Simulation summary

| compound | space group | system | lab value | functional | result |
|---|---|---|---|---|---|
| LiAgGe2Te3 | Cm | - | - | r²SCAN | density 5.80 g/cc; formation energy ΔEcp relative to the most competing phases 76 meV per atom; cohesive energy per atom 2.96 eV/atom |
| Cs2AgGaF6 | P63mc | - | - | r2SCAN+rVV10 | density 5.43 g/cc; formation energy ΔEcp relative to the most competing phases 8 meV per atom; cohesive energy per atom 4.05 eV/atom |
| MoIrSi | Pnma | - | - | r²SCAN | density 12.35 g/cc; formation energy ΔEcp relative to the most competing phases -35 meV per atom; cohesive energy per atom 6.37 eV/atom; density of states at the Fermi energy 0.27 per eV per atom |
| CaBrCl (calcium bromide chloride) | Pca21 | - | - | r²SCAN | density 3.06 g/cc; formation energy ΔEcp relative to the most competing phases 38 meV per atom; cohesive energy per atom 4.06 eV/atom |
| CaBiTe2 | R-3m | - | - | r²SCAN | density 6.19 g/cc; cohesive energy per atom 3.01 eV/atom; density of states at the Fermi energy 0.708 per eV per atom |
| KMgRhF6 | F-43m | non-spin-polarized | - | rev-vdW-DF2 | density 3.67 g/cc |
| BaHf4S8 | R-3m | - | - | r²SCAN | density 5.34 g/cc; formation energy ΔEcp relative to the most competing phases -15 meV per atom; cohesive energy per atom 5.87 eV/atom; density of states at the Fermi energy 0.32 per eV per atom |
| P4S | Pmmn | - | - | r2SCAN+rVV10 | density 2.33 g/cc; formation energy ΔEcp relative to the most competing phases -4 meV per atom; cohesive energy per atom 3.53 eV/atom |
| V-phase Sc2AlSi2 | - | - | - | r²SCAN | density 3.32 g/cc; formation energy ΔEcp relative to the most competing phases -24 meV per atom; density of states at the Fermi energy 0.30 per eV per atom |
| Sr2GeSe4 | P21 | - | Sr2GeSe4 (orthorhombic): density 4.66 g/cm³ (X-ray density from lattice parameters) | r2SCAN+rVV10 | density 4.71 g/cc; formation energy ΔEcp relative to the most competing phases 7 meV per atom; cohesive energy per atom 4.19 eV/atom |
| Li2ZrCl6 | R-3 | - | Li2ZrCl6 (phase not stated): density 2.5 g/cm³ (298 K) | r2SCAN+D4 | density 2.56 g/cc; formation energy ΔEcp relative to the most competing phases -18 meV per atom |
| Li2AlTeI3 | Cm | - | - | r2SCAN+rVV10 | density 3.91 g/cc; formation energy ΔEcp relative to the most competing phases 34 meV per atom; cohesive energy per atom 3.00 eV/atom |
| KBa3Bi4O12 | Im-3m | - | - | r²SCAN | density 7.59 g/cc; formation energy ΔEcp relative to the most competing phases 1 meV per atom; cohesive energy per atom 4.34 eV/atom; density of states at the Fermi energy 0.10 per eV per atom |
| AgBe2AlS4 | R3m | - | - | GGA-PBEsol | density 3.65 g/cc |
| MgPt4Al4 | I4/mmm | - | - | GGA-PBE | density 11.04 g/cc; formation energy ΔEcp relative to the most competing phases 112 meV per atom; cohesive energy per atom 5.02 eV/atom; density of states at the Fermi energy 0.27 per eV per atom |
| Nb5Sb2Te2 | C2/m | - | - | r2SCAN+rVV10 | density 8.24 g/cc; formation energy ΔEcp relative to the most competing phases 20 meV per atom; cohesive energy per atom 5.33 eV/atom; density of states at the Fermi energy 0.51 per eV per atom |
| BeAs9 | P3m1 | - | - | r²SCAN | density 5.13 g/cc; formation energy ΔEcp relative to the most competing phases 101 meV per atom; cohesive energy per atom 2.93 eV/atom; density of states at the Fermi energy 0.20 per eV per atom |
| LiOs2O2Br4 | Cm | - | - | optB86b-vdW | density 6.86 g/cc; density of states at the Fermi energy 0.407 per eV per atom |
| Li3AuN4 | P4/mmm | - | - | GGA-PBE | density 5.09 g/cc; formation energy ΔEcp relative to the most competing phases 45 meV per atom; cohesive energy per atom 3.84 eV/atom; density of states at the Fermi energy 0.34 per eV per atom |
| WOSCl | C2/m | - | - | r2SCAN+rVV10 | density 5.82 g/cc; cohesive energy per atom 5.36 eV/atom |
| AlOCl | Pmmn | - | density 2.6 g/cm³ (powder, X-ray density, X-ray diffraction) | r2SCAN+rVV10 | density 2.95 g/cc; formation energy ΔEcp relative to the most competing phases 5 meV per atom; cohesive energy per atom 5.33 eV/atom |
| AgPbSF | P4/nmm | - | - | r2SCAN+rVV10 | density 8.16 g/cc; formation energy ΔEcp relative to the most competing phases 3 meV per atom; cohesive energy per atom 3.74 eV/atom |
| Cs2CrVBr6 | I4/mmm | - | - | r2SCAN+U+rVV10 | density 4.62 g/cc |
| Rb2TlBiF6 | Fm-3m | - | - | r2SCAN+rVV10 | density 5.18 g/cc; cohesive energy per atom 3.74 eV/atom |